* ordered In0.5Al0.5P0.5As0.5(11-20) surface (No. 156), slab thickness = 6.1 Å: PBE+D3(BJ) (remark: doubtful: it includes the strain energy of another functional's geometry) surface formation energy 0.83 J/m^2
* Fe3Co2(0001) surface (No. 166), slab thickness = 4.1 Å: LDA surface formation energy 3.59 J/m^2